DFT results

We ran GGA-PBE on Sr₄PtO₆ (R3̄c, rhombohedral) and found that its calculated widest gap near the Fermi level is 2.287 eV and its calculated gap between filled and empty levels is 2.287 eV.